DFT results

A free-standing 0.68 nm thick (110) film of Ir (Fm-3m) (5 atomic layers, with 9.5 Cl atoms/nm² adsorbed in an ordered layer on the top face) was studied in r2SCAN (remark: magnetic here, unlike the bulk, perhaps spuriously), where its adsorbate height h_Cl measured from the film's topmost atom equals 2.25 Å, its minimum distance between adsorbed Cl and its nearest Ir neighbor equals 2.25 Å and its shortest distance from adsorbed Cl to Cl equals 2.72 Å.